At the HSE06 hybrid DFT level, ordered NdNiGe0.5Si0.5 (No. 187) shows a theoretical band gap of 0.0 eV.
At the r2SCAN meta-GGA level, Hf2TiMnAl3 (P6mm) (+1% uniaxial strain along [11-20]) (remark: doubtful) shows a density of states within about 0.2 eV of the Fermi level of 0.461 states/eV per atom, a spin polarisation near the Fermi level of 38.11 %, a largest spin moment on one atom of 3.427 μB, an energy relative to the unstrained cell of 0.934 meV/atom and a uniaxial stress, positive in tension of 1.724 GPa.
At the PET-OMAD-S (machine-learned potential) level, ordered In0.4Ga0.2Al0.4P (No. 119) shows a volume of 22 Å³/atom.
At the GGA-PBEsol level, Cd3Mg3S4Se2 (No. 156) shows a theoretical band gap of 1.6 eV.